DFT results

Compound	Symmetry	Functional	Result
YbNiGa4	Cmcm	DFT (r2SCAN)	interband part of Im ε(ω) at a photon energy of 0.5 eV 85; interband part of Im ε(ω) at a photon energy of 0.75 eV 74; interband part of Im ε(ω) at a photon energy of 1 eV 52; interband part of Im ε(ω) at a photon energy of 1.25 eV 40; interband part of Im ε(ω) at a photon energy of 1.5 eV 36; interband part of Im ε(ω) at a photon energy of 2 eV 26
Sb3O6TeCl	#8	r²SCAN+rVV10	shortest O–Te distance 1.86 Å; shortest Sb–O distance 1.92 Å; shortest O–Cl distance 3.09 Å